DFT results

DFT-LDA predicts that BaHfNi4Al6 (P6/mmm) (uniaxial strain ε = -2% along [1-100]) has a near-Fermi-level density of states (DOS, window half-width ≈ 0.4 eV) of 0.568 states/eV per atom.

vdW-DF gives TiTaO4 (Pmn2_1) an atomic volume of 12 Å³ per atom.